We ran RPBE-D3//r²SCAN+rVV10 on H2O adsorbed on Ge(110), with one H on each top Ge atom (coverage 0.74 per nm², intact) (remark: not checked against measurements) and found that its adsorption energy E$_{ads}$ (negative = exothermic) is -0.13 eV. When the gas-phase dissociation CH2NH2 → CH2=NH + H (parent molecule: aminomethyl radical) is calculated with CCSD(T)//ωB97X-D3(BJ) (remark: not checked against measurements), the dissociation energy at 0 K is 1.54 eV. We ran HSE06 on the N dopant at the O site of amorphous In-Ga-O with cation ratio In:Ga = 1:1 (on a fourfold-coordinated O site with Ga (1.82, 2.01 Å) and In (2.16, 2.20 Å) neighbors in the defect-free host) (remark: a learned potential made the glass; not checked against measurements, and a related check on crystals missed; a single hole may be bound too weakly; one site in one model; includes a lasting rearrangement of the glass) and found that its effective electron correlation energy (U) is -1.13 eV. We ran r²SCAN+rVV10 on wurtzite AlN doped with 16.7% Sc on the cation sites ((0001) film, biaxial strain ε = -1%, one quasi-random cation arrangement in an Al$_{40}$Sc$_8$N$_{48}$ cell) (remark: not checked against measurements) and found that its a-axis lattice parameter is 3.148 Å and its lattice constant c is 5.040 Å. When a Si atom (in ClSi; bonded to Cl, and to 3 Ir of the surface) of reacted SiCl2 (split into ClSi (on Ir) and Cl (on Ir)) on bare Ir(111) (coverage 0.98 per nm²) is calculated with r²SCAN on r²SCAN+rVV10 geometries (remark: other products may be lower), the Bader atomic charge q(Si) in the electronic ground state is 1.90 e, the Q$_{Bader}$ of Si (final state, incl. core-hole charge) is 0.71 e and the Bader electrons gained by the adsorbate upon core-hole creation (overestimates the charge transfer) is 1.97. We ran r2SCAN on polar o-Hf$_{0.75}$Zr$_{0.25}$O$_2$ with 3.12% of the cations replaced by Ba and 1.56% of the O sites left vacant as compensation (0 GPa, Hf$_{23}$Zr$_8$BaO$_{63}$ quasirandom supercell, single configuration) (remark: not checked against measurements) and found that its mean optical dielectric constant is 4.77. We ran rev-vdW-DF2 on Co$_3$(CO)$_9$Se(cr) (molecular solid crystallizing in P$\bar{1}$, primitive cell containing 2 formula units) and found that its mean bond length ⟨d(Co–C)⟩ is 1.781 Å, its mean bond length ⟨d(Co–Se)⟩ is 2.286 Å, its mean bridged Co-Co distance is 2.647 Å, its minimum intermolecular O–O distance is 2.86 Å, its minimum intermolecular C–C distance is 3.43 Å and its shortest intermolecular O···C distance is 3.18 Å. We ran HSE06 on r²SCAN+rVV10 geometries on wurtzite Al$_{0.67}$Sc$_{0.33}$N doped with 8.33% Ga on the cation sites ((0001) film, biaxial strain ε = +3%, one quasi-random cation arrangement in an Al$_{28}$Sc$_{16}$Ga$_4$N$_{48}$ cell) (remark: this method missed its lab check) and found that its calculated electronic band gap (counting any defect levels) is 3.8 eV. We ran rev-vdW-DF2 on the Ru cluster of 2 atoms on β-Si$_3$N$_4$(10$\bar{1}$0) carrying 4.5 NH$_2$/nm² and 4.5 NH/nm² (without surface reaction) (remark: the same calculation in r2SCAN+rVV10 missed its lab check; may include a change of the surface itself; a lower flat form between the capping groups may have been missed) and found that its energy of the heaped or upright form less the flat-lying form is 0.05 eV. When a vacancy on the In sublattice in InGaZnO$_4$ (No. 10) (Ga and Zn ordered in rows, charge -2, spin 1/2, on the In site with 6 O at a mean 2.19 Å, about Cs symmetry, nucleus: In with 6 O at 2.11 to 2.29 Å, 3.97 Å from the atom with the most spin, mean of 2 alike) is calculated with DD-PBE0 on HSE06 geometries, the ¹¹⁵In nuclear quadrupole coupling constant is -139 MHz and the net spin within the atom's Voronoi cell is 0.000 electrons. When a near-interface N dangling bond back-bonded to two Si and one Ga for Si$_3$N$_4$ on polar Al$_{0.25}$Ga$_{0.75}$N faces (1.4 Å into the amorphous Si3N4 from interface 1, the metal face, (0001), of Al0.25Ga0.75N against Si3N4, Fermi level at the VBM of Al0.25Ga0.75N, against H2 molecules) is calculated with HISS (remark: one site in one model; not checked against measurements), the formation energy in charge state 0, referenced to the H-passivated site is 2.82 eV and the formation energy in charge state -1, referenced to the H-passivated site is 3.98 eV. We ran r²SCAN+rVV10 on the reaction Si-O + HF → Si-F + H-O of one molecule with one Si-O bond in porous OSG (SiCOH) network of composition Si$_{27}$C$_{18}$O$_{45}$H$_{54}$ with three Si atoms for every two methyl groups (product structure for one 1.63 Å bond taken as typical, between an attacked Si with 3 O and 1 C nearest neighbours and a leaving O with 2 Si at 133° to the bond) (remark: the glass is a bond-switching model) and found that its Bader effective charge of the Si being attacked is 3.16 e, its net atomic charge of the leaving O from Bader analysis is -1.47 e, its Bader charge on the F atom of the molecule is -0.86 e and its net atomic charge of the transferred H from Bader analysis is 0.66 e. We ran scalar-relativistic PBE0 on a free pair of neutral nitrogen and rhodium atoms (lowest-energy state found, zero impact parameter, as a function of c.m. collision energy) (remark: not checked against measurements) and found that its classical turning point at 1 eV is 1.294 Å, its classical turning point at 3 eV is 1.246 Å, its classical turning point at 10 eV is 1.140 Å, its classical turning point at 30 eV is 0.995 Å, its classical turning point at 100 eV is 0.805 Å and its classical turning point at 300 eV is 0.628 Å. When Sr$_3$Au$_2$ (No. 148) (r2SCAN-optimized geometry) is calculated with r²SCAN + spin-orbit coupling + Boltzmann transport with a constant mean free path (remark: not checked against measurements), the Δρ$_⊥$/ρ$_0$ (orbital, averaged over three axes, Bλ = 100 T·nm) is 4.4 %, the Δρ$_⊥$/ρ$_0$ (orbital, averaged over three axes, Bλ = 1000 T·nm) is 95 %, the orbital Δρ$_∥$/ρ$_0$ averaged over three axes at Bℓ = 100 T·nm is 2.2 % and the orbital Δρ$_∥$/ρ$_0$ averaged over three axes at Bℓ = 1000 T·nm is 36 %. When the elementary step CCHCHCCHC* + * → CHCCHCHC* + C* on Ru(10$\bar{1}$1) is calculated with harmonic transition-state theory on RPBE//rev-vdW-DF2 (remark: the barrier may be too low, as DFT didn't follow the whole path), the log10 of the forward rate coefficient in s⁻¹ at 200 °C is 0.0, the log10 of the forward rate coefficient in s⁻¹ at 300 °C is 2.4, the log10 of the forward rate coefficient in s⁻¹ at 400 °C is 4.1 and the log10 of the reverse rate coefficient in s⁻¹ per surface site at 300 °C, for unit coverages of the reacting species is 1.4. We ran LAK on r²SCAN geometries on an In atom (bonded to 6 O; to 5 O without the defect; 2.56 Å from the defect) at an O vacancy holding two H (charge +2; as one H on metal and a hydroxyl; the missing O was bonded to 1 In, 1 Ga and 1 Zn; nearest metals Ga at 1.8 Å, Zn at 2.1 Å, In at 2.1 Å, Ga at 3.0 Å and Zn at 3.6 Å) in amorphous In-Ga-Zn oxide (In:Ga:Zn = 2:1:1) (remark: such values missed their lab check, which had only other elements; a learned potential made the glass; includes a lasting rearrangement of the glass) and found that its indium-115 quadrupolar coupling C_Q is 167 MHz. We ran r²SCAN+rVV10//rev-vdW-DF2 on SiH$_4$(ads) → SiH$_3$(ads) + H(ads) on TiSi$_2$(111) (C54 phase, Si termination, Ti precoverage 17.6 nm⁻²) (in-plane cell area 1.36 nm²) (remark: the same calculation in rev-vdW-DF2 missed its lab check on clean surfaces' barriers; the program warned about an electronic state; the saddle is mainly another motion than the bond's breaking) and found that its E$_{TS}$ relative to the gas-phase reactant is -0.46 eV. We ran LAK on r²SCAN geometries on a Zn atom (neighbours O at 1.92, 1.96, 1.99 and 2.02 Å; nearest metal Ga at 3.07 Å; 2.33 Å from the defect) at an O vacancy (charge +1; the missing O was bonded to 1 In, 1 Ga and 1 Zn; nearest metals Ga at 1.9 Å, Zn at 2.3 Å, In at 2.6 Å, Zn at 3.0 Å and In at 3.5 Å) in non-crystalline In–Ga–Zn oxide with [In]:[Ga]:[Zn] = 4:2:3 (remark: a learned potential made the glass; it may ionize in a larger cell; this form is never the stable one in HSE06) and found that its atomic s spin population ρ$_s$ in the PAW sphere is -0.002 electrons, its p-orbital spin population in the atom's PAW sphere is 0.002 electrons and its local d spin magnetization in the PAW sphere is 0.011 electrons. When perovskite SrTiO3 with 2 Gd for Sr and 1 Sr vacancy in 8 formula units (lowest arrangement found, stress-free, space group Pmm2, pseudocubic axes a ≤ b ≤ c, single domain at 0 K and fixed strain) is calculated with PBEsol (remark: the same calculation in r2SCAN+rVV10 missed its lab check; the cell is polar, so this may be a frozen ferroelectric's response; omits the quantum motion that keeps real SrTiO3 non-polar), the dielectric constant along b between fields of ±1 MV/cm is 85.4, the induced dipole moment per unit volume along b in a 1 MV/cm field is 7.47 μC/cm² and the volumetric capacitive energy density at 1 MV cm⁻¹ along b is 3.59 J/cm³. We ran DD-RSH-CAM on a Ru atom occupying a B lattice site in zinc-blende BP and found that its nearest-neighbour distance d$_{NN}$ of Ru (neighbour: P), charge +1 is 2.16 Å, its distance of the Ru atom from the lattice site, charge +1 is 0.08 Å, its nearest-neighbour distance d$_{NN}$ of Ru (neighbour: P), charge 0 is 2.16 Å, its distance of the Ru atom from the lattice site, charge 0 is 0.12 Å, its nearest-neighbour distance d$_{NN}$ of Ru (neighbour: P), charge -1 is 2.12 Å and its distance of the Ru atom from the lattice site, charge -1 is 0.33 Å. We ran r²SCAN with HSE06 band edges on a F atom occupying an O lattice site in tausonite (SrTiO$_3$) (chemical potentials referenced to the elemental phases) (remark: not checked against measurements) and found that its formation energy for E$_F$ in the middle of the band gap is -2.12 eV and its energetically most favorable charge state, Fermi level halfway between VBM and CBM is 1 e. When the reaction B-N + NH3 → B-NH2 + H-N of one molecule with one B-N bond in SiBCN glass (H atomic fraction 8%, model stoichiometry Si$_{28}$B$_{24}$N$_{54}$C$_8$H$_{10}$) (at one 1.48 Å bond selected for its low-energy transition state, attacked B coordinated to 2 N and 1 C, leaving N to 2 B and 1 Si at 102° and 112° to that bond) is calculated with PBE0-D3(BJ) on r²SCAN+rVV10 geometries (remark: the glass is a bond-switching model; this glass's gap and easiest reactions may be those of defects; the molecule falls apart with next to no barrier), the calculated supercell band gap at Γ in the product state is 4.36 eV. We ran r²SCAN + a Boltzmann size-effect model on Cu$_2$As (No. 129) ((111)-oriented single crystal, current direction [1$\bar{1}$0], completely diffuse boundary scattering at the surfaces) (remark: not checked against measurements; its bulk resistivity comes from a calculation that missed its lab check) and found that its line resistivity at 295 K (5 nm CD, aspect ratio 1) is 29.3 μΩ-cm, its line resistivity at 295 K (10 nm CD, aspect ratio 1) is 20.5 μΩ-cm and its line resistivity at 295 K (20 nm CD, aspect ratio 1) is 16.1 μΩ-cm. When HMe-amd adsorbed on Si-terminated IrSi(011) (axes b < a < c) (HMe-amd: N,N'-dimethylacetamidine) is calculated with r²SCAN+rVV10//rev-vdW-DF2 (remark: the same calculation in rev-vdW-DF2 missed its lab check on binding energies), the Gibbs free energy change on adsorption (harmonic) at 200 °C and 10 Pa is -1.12 eV, the Gibbs free energy change on adsorption (harmonic) at 300 °C and 10 Pa is -0.85 eV and the Gibbs free energy change on adsorption (harmonic) at 400 °C and 10 Pa is -0.57 eV.